DFT results

| compound | symmetry | theory | result | expt. |
|---|---|---|---|---|
| V$_{4}$Rh$_{5}$Pt$_{4}$ | I4/m | r2SCAN | saturation magnetic polarisation J$_{s}$ 0.16 T; P(E$_{F}$) 23 % | - |
| Y$_{8}$IrAg$_{2}$ | C2/m | r2SCAN | saturation magnetic polarisation J$_{s}$ 0.036 T; P(E$_{F}$) 15 % | - |
| HfTiCoNi | F-43m | r2SCAN | saturation magnetic polarisation J$_{s}$ 0.005 T; P(E$_{F}$) -3 % | - |
| Sr$_{2}$Zn$_{2}$Ga | C2/m | r2SCAN | saturation magnetic polarisation J$_{s}$ 0.018 T; P(E$_{F}$) 5 % | - |
| C$_{12}$H$_{32}$CuLi$_{2}$O$_{18}$ | P1 | r²SCAN+rVV10 | saturation magnetic polarisation J$_{s}$ 0.023 T | - |
| cobalt monophosphide (CoP) | Pnma | r2SCAN | saturation magnetic polarisation J$_{s}$ 0.15 T; P(E$_{F}$) 53 % | - |
| CsLiPuBr$_{6}$ | P$\bar{3}$1c | r²SCAN+U | saturation magnetic polarisation J$_{s}$ 0.13 T | - |
| Fe3Co | P21/m | r2SCAN | saturation magnetic polarisation J$_{s}$ 2.49 T; P(E$_{F}$) -40 % | Fe3Co (phase not stated): saturation magnetisation 2.504 T (298 K) |
| Pd$_{8}$Pt$_{3}$Au | P$\bar{1}$ | r2SCAN | saturation magnetic polarisation J$_{s}$ 0.28 T; P(E$_{F}$) -53 % | - |
| Cs$_{2}$LiPuCl$_{6}$ | Fm$\bar{3}$m | r²SCAN+rVV10 | saturation magnetic polarisation J$_{s}$ 0.20 T | - |
| CrMn | Pm-3m | r2SCAN | saturation magnetic polarisation J$_{s}$ 0.30 T; P(E$_{F}$) -2 % | - |
| Ni$_{4}$RhPd$_{4}$ | I4/mmm | r2SCAN | saturation magnetic polarisation J$_{s}$ 0.59 T; P(E$_{F}$) -73 % | - |
| Mn$_{4}$AuC$_{2}$As | P$\bar{6}$m2 | r2SCAN | saturation magnetic polarisation J$_{s}$ 0.002 T; P(E$_{F}$) -81 % | - |
| FeNiRhCu | F$\bar{4}$3m | r2SCAN | saturation magnetic polarisation J$_{s}$ 1.07 T; P(E$_{F}$) -24 % | - |
| MgHfAu2 | P4/mmm | r2SCAN | saturation magnetic polarisation J$_{s}$ 0.094 T; P(E$_{F}$) 23 % | - |
| IrCs2I2Cl4 | I4/mmm, #139 | r²SCAN+rVV10 | saturation magnetic polarisation J$_{s}$ 0.041 T; P(E$_{F}$) -99 % | - |
| KLi4Ag3Cl12 | Im-3 | r2SCAN | saturation magnetic polarisation J$_{s}$ 0.055 T; P(E$_{F}$) 100 % | - |
| CrPa(AsO$_{4}$)$_{2}$ | Cm | r²SCAN+U | saturation magnetic polarisation J$_{s}$ 0.22 T; P(E$_{F}$) -36 % | - |
| EuAl$_{2}$AmO$_{6}$ | Imm2 | r2SCAN | saturation magnetic polarisation J$_{s}$ 1.34 T; P(E$_{F}$) 100 % | - |
| Sr2EuMoO6 | C2/m | r2SCAN | saturation magnetic polarisation J$_{s}$ 0.57 T; P(E$_{F}$) 100 % | - |
| FePd$_{3}$Cu$_{2}$ | Cmmm | r2SCAN | saturation magnetic polarisation J$_{s}$ 0.58 T; P(E$_{F}$) -60 % | - |
| NaPaNpSe$_{4}$ | Imma | r²SCAN+rVV10 | saturation magnetic polarisation J$_{s}$ 0.26 T | - |
| MnPd$_{7}$Sb$_{2}$As$_{2}$ | I4/mmm | r2SCAN | saturation magnetic polarisation J$_{s}$ 0.22 T; P(E$_{F}$) 9 % | - |
| Y3PN5 | I4/mcm | r2SCAN | saturation magnetic polarisation J$_{s}$ 0.081 T; P(E$_{F}$) -64 % | - |
| Ba8IrIn2 | C2/m | r2SCAN | saturation magnetic polarisation J$_{s}$ 0.049 T; P(E$_{F}$) -12 % | - |
| Cs3CaNp2O9 | P3m1 | r²SCAN+U | saturation magnetic polarisation J$_{s}$ 0.045 T | - |
| Ba$_{2}$Sr$_{3}$Sb$_{3}$ | P6$_{3}$/mcm | r²SCAN+rVV10 | saturation magnetic polarisation J$_{s}$ 0.034 T; P(E$_{F}$) -4 % | - |
| Sc$_{8}$Ga$_{2}$Si | C2/m | r2SCAN | saturation magnetic polarisation J$_{s}$ 0.11 T; P(E$_{F}$) 16 % | - |
| BaMn(SeO$_{4}$)$_{2}$ | R$\bar{3}$ | r²SCAN+U | saturation magnetic polarisation J$_{s}$ 0.34 T | - |
| Ni6ZnIn | P4/mmm | r2SCAN | saturation magnetic polarisation J$_{s}$ 0.29 T; P(E$_{F}$) -64 % | - |
| NiPdPtCu | I$\bar{4}$m2 | r2SCAN | saturation magnetic polarisation J$_{s}$ 0.34 T; P(E$_{F}$) -47 % | - |
| Cu$_{2}$Mn$_{3}$V(PO$_{4}$)$_{6}$ | P1 | r²SCAN+U | saturation magnetic polarisation J$_{s}$ 0.16 T | - |